According to r²SCAN, MnFeCo2 [P4/mmm, #123] has a bulk modulus of 205 GPa. At the r²SCAN level, Pd5PbAs [P4/mmm, #123] shows a bulk modulus of 146 GPa. At the r²SCAN level, CrTi2N3 [Immm, #71] shows a bulk modulus of 275 GPa. According to r²SCAN, Hf7AsO16 [P1, #1] has a bulk modulus of 206 GPa. At the r2SCAN+rVV10 level, MgHg2Cd8RhS12 [P1, #1] shows a bulk modulus of 64 GPa. According to r²SCAN, Zn6Be21GeTe28 [R3, #146] has a bulk modulus of 55 GPa. At the r²SCAN level, Mn4Co3 [R-3, #148] shows a bulk modulus of 170 GPa. At the r²SCAN level, Re3C2 [R-3m, #166] shows a bulk modulus of 423 GPa.